Within r2SCAN meta-GGA, polar orthorhombic (Pca21) ZrO2 ((001) film at -2% biaxial strain, uniform polarization reversal with the polar and spacer layers swapping roles) (remark: not checked against measurements) is found to have a switching barrier of 45.5 meV per formula unit and a spontaneous polarization (half the charge switched along c) of 59.1 μC/cm².